DFT (r2SCAN) gives Mn5Co [P-62m] a mean density of states in a window of roughly ±0.2 eV centred on E_F of 1.182 states/eV per atom.
DFT (PBEsol) predicts that MnFe2ZnN [P4/mmm] (+1% biaxial strain in the (110) plane) has a mean density of states in a window of roughly ±0.2 eV centred on E_F of 0.813 states/eV per atom, a spin polarization ratio near the Fermi energy of -12.95 %, a maximum local spin moment of 1.404 μ_B, a strain energy E_s of 2.519 meV/atom and an avg. in-plane stress (+ = tension) of 4.043 GPa.
vdW-DF-cx predicts that lanthanum palladium tin arsenide (La2Pd2SnAs) [P-6m2] has a mean density of states in a window of roughly ±0.2 eV centred on E_F of 0.495 states/eV per atom.
SCAN+rVV10 predicts that titanium vanadium tungsten nitride (TiV2WN4) [P3m1] has a mean density of states in a window of roughly ±0.2 eV centred on E_F of 0.282 states/eV per atom.
DFT (r2SCAN) gives GeSi [Iba2] a mean density of states in a window of roughly ±0.2 eV centred on E_F of 0.070 states/eV per atom.
rVV10 gives lanthanum zinc silicide (LaZnSi) [I4_1md] a mean density of states in a window of roughly ±0.2 eV centred on E_F of 0.726 states/eV per atom.
r²SCAN-L predicts that Ir3Zn [I4/mmm] has a mean density of states in a window of roughly ±0.2 eV centred on E_F of 0.578 states/eV per atom and an average Fermi velocity of 4.480 10⁵ m/s.
DFT (PBEsol) gives ordered Ru2Ge0.5Si0.5 [P4/mmm] a mean density of states in a window of roughly ±0.2 eV centred on E_F of 1.282 states/eV per atom.
optB86b-vdW gives CN3TaTi3 [P3m1] (keeping the TaW3CN3 lattice) a mean density of states in a window of roughly ±0.2 eV centred on E_F of 0.627 states/eV per atom, a spin polarization ratio near the Fermi energy of 23.49 % and a maximum local spin moment of 0.314 μ_B.
DFT (r2SCAN) gives intermetallic LaAgMgIn4 [P4/mmm] a mean density of states in a window of roughly ±0.2 eV centred on E_F of 0.423 states/eV per atom.
DFT (PBEsol) predicts that ordered Hf0.5Zr0.5N [P6_3/mmc] has a mean density of states in a window of roughly ±0.2 eV centred on E_F of 0.105 states/eV per atom, an isotropic shear modulus μ (Hill approximation) of 188.7 GPa, an E_Hill of 459.3 GPa, a stiffness matrix element C11 of 523.9 GPa, a stiffness matrix element C12 of 135.9 GPa and a stiffness matrix element C13 of 152.9 GPa.
DFT (LDA) gives niobium palladium silicide (Nb2PdSi2) [Immm] a mean density of states in a window of roughly ±0.2 eV centred on E_F of 0.333 states/eV per atom.
optPBE-vdW gives manganese molybdenum nitride (MnMoN2) [P6_3/mmc] (remark: not the ground state) a mean density of states in a window of roughly ±0.2 eV centred on E_F of 0.255 states/eV per atom, a spin polarization ratio near the Fermi energy of 23.80 % and a maximum local spin moment of 4.141 μ_B.
r²SCAN+D3(BJ) gives intermetallic SrSn2 [I4_1/amd] a mean density of states in a window of roughly ±0.2 eV centred on E_F of 0.411 states/eV per atom.
OFR2 gives CHf2N3Nb2 [Pmmm] (keeping the Hf2Zr2CN3 lattice) a mean density of states in a window of roughly ±0.2 eV centred on E_F of 0.407 states/eV per atom.
DFT (r2SCAN) gives tantalum oxide (Ta6O) [C2/m] (pressure: 15 GPa) a mean density of states in a window of roughly ±0.2 eV centred on E_F of 0.466 states/eV per atom.
OFR2 predicts that intermetallic Zr2AuAg [Pmmm] (keeping the Zr2AuZn lattice) has a mean density of states in a window of roughly ±0.2 eV centred on E_F of 0.950 states/eV per atom and an average Fermi velocity of 4.653 10⁵ m/s.
DFT (LDA) gives vanadium monoselenide [P6_3/mmc] (remark: not the ground state) a mean density of states in a window of roughly ±0.2 eV centred on E_F of 1.131 states/eV per atom, an average Fermi velocity of 2.231 10⁵ m/s, a spin polarization ratio near the Fermi energy of 38.44 % and a maximum local spin moment of 1.883 μ_B.
rVV10 gives NbReSe2Te2 [P3m1] (remark: doubtful: two programs disagree under rVV10) a mean density of states in a window of roughly ±0.2 eV centred on E_F of 0.867 states/eV per atom and a maximum local spin moment of 0.195 μ_B.
LDA (VWN) predicts that intermetallic TiCo4Ga [F-43m] has a mean density of states in a window of roughly ±0.2 eV centred on E_F of 1.433 states/eV per atom, a spin polarization ratio near the Fermi energy of -39.58 % and a maximum local spin moment of 0.630 μ_B.
AM05 predicts that alpha-O4Sr2V ((100) plane strained biaxially by +2.4%, remaining dimensions unchanged) has a mean density of states in a window of roughly ±0.2 eV centred on E_F of 0.346 states/eV per atom, a spin polarization ratio near the Fermi energy of 83.31 % and a maximum local spin moment of 0.761 μ_B.
DFT (r2SCAN) predicts that intermetallic Rh5Ru [P4/mmm] has a mean density of states in a window of roughly ±0.2 eV centred on E_F of 1.141 states/eV per atom, a Drude ħω_p (rms average over x, y and z) of 8.308 eV, an in-plane Drude plasma frequency of 8.845 eV, a free-carrier plasma energy in the c direction of 7.114 eV, a (ρλ)_avg over directions of 4.226 10⁻¹⁶ Ω m² and a basal-plane resistivity scaling figure of merit (ρ_0λ) of 3.713 10⁻¹⁶ Ω m².
DFT (PBEsol) predicts that intermetallic NaRhGa [P4/nmm] has a mean density of states in a window of roughly ±0.2 eV centred on E_F of 0.347 states/eV per atom, an isotropic shear modulus μ (Hill approximation) of 16.69 GPa, an E_Hill of 43.42 GPa, a stiffness matrix element C11 of 112.3 GPa, a stiffness matrix element C12 of 21.18 GPa and a stiffness matrix element C13 of 14.40 GPa.
SOGGA predicts that Ga4AlAsSb4 [R3m] has a mean density of states in a window of roughly ±0.2 eV centred on E_F of 0.034 states/eV per atom.